Relaxed structures from a DFT study of interstitial H near the interface of HfO2/SiO2 on Si0.75Ge0.25(001) strained to Si

They can include metastable forms and reference structures, such as a clean host or a free molecule. Learned potentials proposed many of the starting structures, and made any amorphous part.

A periodic cell (Ge44H9Hf66O260Si200, charge -1), relaxed in HSE06:
579
Lattice="10.8885 10.8885 0 -10.8885 10.8885 0 1.0626 -0.3853 38.1647" pbc="T T T"
O -2.563 8.12 0.141
O -8.039 13.636 0.09
O 2.848 13.636 0.09
O -2.564 19.007 0.142
Si -1.407 9.26 0.217
Si -6.841 14.736 0.239
Si 4.046 14.736 0.239
Si -1.408 20.147 0.217
Si 1.602 1.734 0.341
Si 2.003 7.054 0.303
Si -6.814 9.38 0.295
Si 4.074 9.379 0.294
Si 1.6 12.622 0.34
Si 2.003 17.943 0.303
Si -3.677 6.975 0.416
Si -3.678 17.862 0.416
Si -1.75 3.554 0.508
Si -3.392 12.677 0.51
Si 7.497 12.677 0.511
Si -1.751 14.442 0.506
Si 0.252 8.131 1.515
Si 0.252 19.02 1.515
Si 3.064 5.492 1.647
Ge -5.295 8.174 1.645
Ge 5.593 8.173 1.644
Ge -8.057 10.934 1.558
Si -2.379 10.924 1.649
Ge 2.83 10.933 1.557
Si 8.51 10.924 1.649
Si -5.212 13.653 1.629
Si 5.676 13.653 1.629
Si 3.064 16.381 1.647
Ge -2.58 5.378 1.747
Ge -2.581 16.265 1.747
Ge 0.069 2.746 1.774
Ge 0.067 13.634 1.773
Si -6.59 12.249 2.949
Si 4.297 12.248 2.946
Ge 1.555 4.202 3.009
Si -1.07 6.776 2.966
Si -9.367 9.515 2.982
Si 1.52 9.515 2.983
Ge -3.87 9.603 2.988
Ge 7.018 9.601 2.986
Ge 1.553 15.09 3.007
Si -1.071 17.663 2.965
Si -3.974 4.086 3.144
Si -6.553 6.792 3.114
Si 4.336 6.791 3.114
Si -3.974 14.973 3.147
Si -1.119 1.28 3.179
Si -1.12 12.169 3.18
Si -2.542 2.705 4.427
Si 0.199 5.497 4.447
Ge -2.479 8.144 4.354
Si -7.974 8.19 4.375
Si 2.913 8.188 4.375
Si -5.276 10.921 4.388
Si 5.61 10.919 4.385
Ge -7.953 13.61 4.365
Si -2.541 13.592 4.431
Ge 2.934 13.611 4.362
Si 0.199 16.383 4.446
Ge -2.478 19.031 4.353
Si -5.239 5.464 4.522
Si -10.628 10.834 4.48
Si 0.259 10.834 4.48
Si -5.24 16.351 4.524
Si 6.976 12.247 5.75
Si -1.156 4.084 5.783
Si 4.261 4.093 5.79
Si -3.846 6.82 5.828
Si 1.57 6.843 5.758
Si -6.604 9.539 5.776
Si -1.145 9.509 5.779
Si 4.285 9.534 5.774
Si -9.297 12.243 5.811
Si -3.911 12.248 5.758
Si 1.59 12.245 5.809
Si -1.156 14.972 5.785
Si 4.259 14.984 5.786
Si -3.845 17.706 5.828
Si 1.568 17.731 5.754
Si -1.143 20.394 5.776
Ge -2.533 10.88 7.143
Ge 8.357 10.882 7.13
Ge 5.614 13.597 7.144
Si 0.209 2.722 7.161
Si -2.479 5.461 7.175
Ge 2.905 5.465 7.167
Ge 0.186 8.139 7.174
Si -5.229 8.186 7.17
Si 5.659 8.181 7.171
Si -7.922 10.919 7.177
Si 2.966 10.918 7.172
Ge -5.276 13.594 7.153
Si 0.211 13.611 7.165
Si -2.481 16.347 7.179
Ge 2.911 16.363 7.164
Ge 0.188 19.027 7.174
Si -1.148 1.353 8.518
Ge -3.891 4.109 8.54
Si -6.571 6.818 8.548
Si 4.325 6.797 8.547
Ge 1.57 9.558 8.55
Si -1.151 12.25 8.528
Ge -3.89 14.995 8.549
Si 1.546 14.986 8.545
Si 1.544 4.086 8.552
Si -1.162 6.789 8.598
Si -3.886 9.529 8.567
Si 7.011 9.527 8.556
Ge -9.318 9.553 8.55
Si -6.594 12.248 8.596
Si 4.297 12.247 8.586
Si -1.162 17.677 8.597
Si 2.926 2.761 9.91
Si 0.21 5.435 9.946
Si -5.254 5.462 9.938
Si -2.527 8.175 9.94
Si 8.361 8.177 9.937
Si -5.212 10.892 9.948
Si 0.146 10.883 9.915
Si 5.697 10.906 9.935
Si 11.038 10.884 9.907
Ge 8.364 13.575 9.941
Si 2.95 13.672 9.897
Si 0.215 16.329 9.947
Si 5.626 5.443 9.959
Ge -7.908 8.183 9.974
Ge 2.97 8.159 9.954
Ge -2.531 13.573 9.962
Si 1.595 1.309 11.148
Si 1.552 12.278 11.127
Si -1.18 4.097 11.275
Si -3.905 6.822 11.276
Si 1.567 6.791 11.326
Si 6.989 6.821 11.273
Si 4.38 9.546 11.283
Si 9.703 9.532 11.341
Si -6.57 9.612 11.333
Si -1.179 15.001 11.278
Si 4.313 14.993 11.347
Si 1.566 17.694 11.322
Si 4.298 4.075 11.361
Si -1.196 9.536 11.353
Si -3.898 12.213 11.401
Si 7.012 12.219 11.395
Ge 0.184 2.618 12.493
Ge 2.96 10.983 12.497
Ge 0.171 13.541 12.543
Ge -2.551 5.466 12.679
Si 2.98 5.514 12.699
Ge -5.215 8.192 12.713
Si 0.207 8.164 12.675
Ge 5.69 8.175 12.746
Ge -7.769 11.182 12.654
Ge -2.528 16.387 12.683
Si 2.987 16.419 12.691
Si 0.237 19.089 12.68
Si -2.556 10.853 12.804
Si 8.356 10.856 12.797
Si -5.214 13.613 12.771
Si 5.668 13.612 12.754
Ge 1.583 4.012 13.839
Si -9.183 9.642 13.786
Si 1.644 9.581 13.863
Ge 1.574 14.962 13.871
Si -1.127 6.818 14.073
Si -1.123 12.203 14.062
Si 4.289 12.213 14.061
Si 9.799 12.197 14.053
Si -3.868 15.007 14.12
Si 6.993 14.981 14.147
Si -1.122 17.758 14.063
Si -6.644 6.913 14.168
Si 4.242 6.894 14.184
Ge -3.857 9.485 14.328
Ge 7.042 9.514 14.336
Si -6.147 12.523 14.639
Si 0.056 5.161 15.199
Si 2.64 13.384 15.218
Si 0.04 16.11 15.213
Si 0.608 0.167 15.252
Si 2.693 2.513 15.252
Si -2.166 2.951 15.302
Si -7.645 8.772 15.305
Si 3.259 8.759 15.336
Si 0.55 11.061 15.281
Si -2.166 13.878 15.309
Si 5.869 5.742 15.433
Si -5.038 5.754 15.432
Si 5.057 10.41 15.375
Si -5.808 10.343 15.457
Si -2.628 7.813 15.61
Si 8.262 7.826 15.621
H -5.233 13.224 15.648
O 1.645 1.344 15.707
O 1.569 12.259 15.723
O -1.062 4.078 15.78
O -1.05 14.998 15.787
O -3.807 6.724 15.889
O 7.072 6.75 15.892
H 0.81 5.765 16.319
H 0.805 16.711 16.325
O 2.901 3.428 16.584
O 3.062 14.173 16.574
O 0.311 10.247 16.692
O -2.691 13.124 16.662
O 8.175 13.092 16.653
O 0.324 21.141 16.665
O 2.479 8.647 16.813
H 5.295 10.837 16.785
O 2.473 19.524 16.788
O 5.155 5.363 16.853
H -5.483 10.488 16.911
O 5.133 16.28 16.856
O -1.994 8.086 17.112
O -1.985 18.961 17.121
Si 1.29 20.258 17.637
Si 1.282 9.364 17.66
Si 2.555 3.425 18.142
Si 7.858 13.605 18.148
Si 2.594 14.27 18.112
O -4.396 14.434 18.13
O 6.461 14.415 18.064
O -0.871 5.932 18.16
Si -3.006 13.613 18.162
O 1.08 14.878 18.24
O -0.826 16.816 18.174
O 1.045 4.016 18.329
Si 5.32 4.643 18.275
Si -1.107 7.521 18.35
Si 5.315 15.533 18.262
O 0.329 8.263 18.369
Si -1.084 18.404 18.353
O 0.338 19.168 18.367
O -1.686 3.493 18.656
O -8.232 12.82 18.73
O -1.648 14.375 18.662
O 3.83 4.22 18.791
Si -0.422 4.523 18.829
O -8.907 10.276 18.794
O 1.966 10.265 18.821
O 2.669 12.799 18.752
O 3.827 15.108 18.778
Si -0.372 15.391 18.809
O -3.379 12.372 19.106
O 7.479 12.38 19.11
O -4.945 5.564 19.443
O 5.927 5.593 19.448
Si -8.832 11.65 19.644
Si 2.054 11.641 19.668
O -1.872 7.765 19.792
O -1.858 18.642 19.792
O 0.548 1.245 20.028
O 0.546 12.138 20.039
O -4.231 10.078 20.13
O 6.658 10.077 20.13
O -0.233 4.779 20.402
Si -3.358 11.434 20.401
Si 7.526 11.436 20.401
O -0.161 15.621 20.386
O -1.773 11.126 20.64
O 9.114 11.134 20.623
Si -4.532 5.186 20.961
O -7.974 11.476 21
O 2.91 11.465 21.023
Si -4.522 16.082 20.954
Si -0.502 1.022 21.205
Si -0.503 11.911 21.216
O -3.08 15.433 21.247
O -3.1 4.529 21.271
Si -1.708 7.986 21.389
Hf -4.908 8.795 21.44
Hf 5.987 8.794 21.445
Si -1.699 18.874 21.387
O -5.624 15.057 21.592
O 5.247 15.054 21.591
O -4.541 6.658 21.664
O 6.357 6.66 21.669
O 3.232 5.768 21.831
O -0.556 8.944 21.805
O -3.839 12.107 21.782
O 7.054 12.103 21.787
O 3.223 16.655 21.833
O -0.552 19.84 21.799
O -0.859 2.407 22.048
Hf -1.213 4.455 22.003
Hf -1.187 15.35 21.976
O -6.749 8.233 22.052
O 4.145 8.234 22.054
O -0.861 13.297 22.056
O -1.597 6.574 22.24
O -3.062 8.554 22.197
O 7.836 8.551 22.196
O -1.58 17.461 22.235
O 2.835 3.157 22.32
Si 3.872 4.376 22.347
O 1.548 7.715 22.314
O 2.827 14.042 22.333
O 1.543 18.605 22.314
Si 3.86 15.264 22.352
O 0.165 0.284 22.488
Si 3.005 7.195 22.535
O 0.166 11.171 22.495
Si 3.001 18.084 22.536
O -5.482 10.255 22.728
O 5.413 10.253 22.733
Hf -7.772 11.932 22.905
Hf 3.116 11.927 22.928
O 0.367 4.804 23.318
Hf 0.691 9.241 23.298
O 0.372 15.692 23.313
Hf 0.691 20.133 23.296
O -8.3 9.972 23.438
O 2.591 9.963 23.448
Hf -3.335 6.636 23.485
Hf -3.327 17.516 23.481
Hf -4.324 11.738 23.668
Hf 6.566 11.739 23.674
O -6.019 12.817 23.723
O 4.873 12.82 23.728
O 1.578 1.828 23.877
O 1.575 12.711 23.891
O 3.827 4.601 24.004
O -4.438 5.008 23.99
O 3.822 15.492 24.008
O -4.434 15.892 23.988
Hf -0.459 1.549 24.099
O -2.054 4.869 24.116
Hf -0.463 12.435 24.106
O -2.05 15.753 24.108
O 3.335 7.21 24.208
O -5.027 7.606 24.216
O 5.868 7.602 24.215
O -2.494 12.871 24.158
O 8.396 12.879 24.156
O 3.331 18.103 24.208
Hf 1.83 3.835 24.334
Hf -6.456 9.199 24.282
Hf 4.438 9.192 24.283
Hf 1.828 14.721 24.338
O 0.561 7.832 24.826
O 0.56 18.722 24.825
Hf -0.479 6.038 24.887
O -2.18 7.441 24.944
O -0.261 10.616 24.895
O 10.63 10.62 24.891
Hf -0.479 16.925 24.884
O -2.178 18.327 24.941
O -4.676 10.155 25.044
O 6.212 10.156 25.05
Hf 5.028 5.913 25.151
O -7.184 11.213 25.239
O 3.703 11.218 25.235
Hf -3.403 14.494 25.174
Hf 7.483 14.497 25.177
Hf 5.024 16.805 25.152
O 0.105 3.059 25.418
O 0.101 13.951 25.422
O 1.359 5.485 25.617
O 1.358 16.374 25.616
O -4.331 12.565 25.676
O 6.561 12.566 25.68
Hf -6.368 13.071 25.857
Hf 4.522 13.073 25.863
O 2.701 3.009 26.05
O 2.701 13.896 26.054
O -5.318 14.892 26.095
O 5.569 14.894 26.096
Hf 2.145 7.315 26.171
O -7.193 8.771 26.186
O 3.698 8.772 26.186
Hf 2.142 18.205 26.17
O -4.205 6.266 26.493
O 6.685 6.265 26.492
O 3.741 6.022 26.669
O -2.289 9.765 26.68
O 8.602 9.765 26.678
O 3.738 16.911 26.67
O -1.116 5.997 26.765
O -1.115 16.884 26.763
Hf -2.6 7.577 26.941
Hf 8.29 7.576 26.939
Hf -0.37 10.425 26.948
Hf 10.52 10.428 26.947
Hf -4.072 10.644 26.904
Hf 6.819 10.643 26.909
O 1.45 0.771 27.02
O 1.272 9.119 27.035
O 1.449 11.658 27.02
O 1.27 20.008 27.035
O -2.917 3.751 27.072
Hf -7.876 10.467 27.074
Hf 3.012 10.467 27.072
O -2.916 14.637 27.07
O -0.967 1.454 27.207
O -0.968 12.34 27.206
Hf 0.927 2.708 27.316
Hf 0.927 13.596 27.319
O -6.206 11.791 27.509
O 4.684 11.788 27.509
O -4.397 8.826 27.719
O 6.496 8.824 27.721
Hf -4.39 4.916 28.059
Hf -4.389 15.802 28.057
O 1.932 6.898 28.228
O -0.924 7.93 28.181
O 1.929 17.787 28.228
O -0.926 18.817 28.181
O -3.639 12.026 28.335
O 7.251 12.026 28.338
O -0.512 3.911 28.359
O -0.513 14.798 28.359
O 2.231 3.781 28.479
Hf -2.026 13.382 28.539
Hf 8.863 13.385 28.54
O 2.23 14.671 28.48
O -5.992 14.571 28.637
O 4.897 14.57 28.636
Hf 3.369 5.464 28.653
O -2.875 6.17 28.707
Hf 3.366 16.355 28.654
O -2.874 17.056 28.706
Hf -0.942 5.855 28.905
Hf -0.942 16.742 28.904
O -5.684 6.398 29.006
O 5.207 6.397 29.005
O -8.126 9.711 29.038
O 2.764 9.712 29.037
O -0.275 10.323 29.028
O 10.611 10.324 29.027
Hf 0.822 8.505 29.136
Hf 0.819 19.394 29.137
Hf -5.304 12.766 29.358
Hf 5.586 12.767 29.36
O 0.911 1.864 29.52
Hf -5.129 8.334 29.55
Hf 5.761 8.332 29.55
O 0.912 12.752 29.52
O -3.601 14.347 29.569
O 7.288 14.348 29.57
O -5.492 10.483 29.81
O 5.398 10.482 29.809
O -7.168 12.392 30.056
O 3.722 12.392 30.056
O 0.167 6.929 30.27
O 0.165 17.818 30.271
Hf 2.347 2.966 30.36
O -1.631 12.75 30.425
O 9.257 12.752 30.427
Hf 2.348 13.854 30.361
O 2.884 5.1 30.535
O -3.518 8.213 30.533
O 7.371 8.211 30.534
O 2.884 15.988 30.537
Hf -7.286 10.363 30.685
Hf 3.603 10.362 30.684
Hf -0.004 11.367 30.741
Hf 10.883 11.367 30.741
O -1.353 4.638 30.916
O -1.353 15.525 30.916
O 0.891 9.349 31.044
O 0.888 20.238 31.044
O -6.48 8.48 31.058
O 4.408 8.479 31.057
O -5.042 13.374 31.403
O 5.847 13.376 31.404
Hf -2.968 14.119 31.558
Hf 7.921 14.119 31.56
O 1.938 0.835 31.759
O 1.057 3.676 31.824
O 1.939 11.724 31.759
O 1.057 14.564 31.824
Si -0.312 4.483 32.13
Si -3.18 8.401 32.098
Si 7.708 8.4 32.1
Si -0.312 15.371 32.13
O 3.505 3.379 32.219
O -3.821 4.914 32.244
O 3.504 14.268 32.221
O -3.821 15.802 32.243
Hf 0.267 7.855 32.304
Hf 0.266 18.743 32.304
O 2.393 7.204 32.419
O -1.722 7.837 32.353
O -1.015 10.979 32.436
O 9.873 10.979 32.436
O 2.392 18.093 32.419
O -1.723 18.725 32.356
O -3.426 9.944 32.482
O 7.462 9.943 32.483
Hf 2.511 5.178 32.618
Hf 2.51 16.066 32.618
Si -6.066 13.477 32.672
Si 4.823 13.478 32.673
O 0.347 5.801 32.773
O -3.08 12.585 32.791
O 7.808 12.585 32.792
O 0.347 16.689 32.773
O -4.384 7.582 32.913
O 6.503 7.581 32.914
O -7.683 9.83 32.86
O 3.207 9.83 32.859
O -6.646 11.997 33.031
O 4.244 11.997 33.032
O 4.729 5.944 33.102
Hf -6.838 7.944 33.124
Hf 4.051 7.943 33.124
Si -2.482 11.128 33.087
Si 8.406 11.127 33.088
Si -8.153 11.352 33.149
Si 2.736 11.352 33.149
O 4.73 16.834 33.102
O -1.119 3.572 33.237
O -1.119 14.46 33.237
Si -4.512 5.933 33.252
Si 6.376 5.932 33.252
O -5.466 14.186 34.011
O 5.423 14.186 34.012
O 0.29 8.704 34.095
O 0.29 19.592 34.096
O 1.913 0.774 34.463
O 1.914 11.662 34.463
O 2.44 5.191 34.576
O 2.441 16.079 34.577
O -3.704 5.835 34.663
O -2.628 10.943 34.708
O 8.261 10.943 34.709
O -3.704 16.722 34.663
Si -0.908 3.417 34.898
Si -0.908 14.305 34.898
O 3.416 7.597 34.976
O 3.415 18.487 34.977
O 0.618 2.869 35.237
O 0.619 13.757 35.237
O -1.264 4.892 35.435
O -1.628 7.447 35.405
O -2.095 13.37 35.425
O 8.793 13.37 35.425
O -1.264 15.78 35.434
O -1.629 18.334 35.406
O 3.482 2.516 35.488
Si -0.135 8.121 35.53
O 3.482 13.404 35.488
Si -5.782 13.662 35.54
Si 5.107 13.661 35.541
Si -0.136 19.009 35.53
Si 1.952 1.939 35.6
Si -2.405 6.045 35.628
Si 2.441 6.436 35.602
Si 1.952 12.827 35.599
Si -2.405 16.933 35.628
Si 2.44 17.325 35.602
Si -3.086 12.111 35.723
Si 7.803 12.112 35.724
O -4.696 12.437 35.66
O 6.193 12.437 35.661
O 0.934 6.964 35.874
O 0.934 17.852 35.874
O -0.074 9.186 36.783
O -5.449 14.648 36.794
O 5.439 14.647 36.795
O -0.075 20.074 36.783
O 1.868 1.238 37.052
O 2.84 5.863 37.069
O -3.023 5.976 37.123
O 1.867 12.125 37.051
O 2.841 16.752 37.069
O -3.023 16.863 37.123
O -2.778 11.651 37.227
O 8.111 11.652 37.228
H -0.204 3.602 37.349
H -5.104 9.567 37.25
H 5.784 9.568 37.25
H -0.205 14.491 37.348
O -6.863 7.898 37.983
O 4.025 7.897 37.981
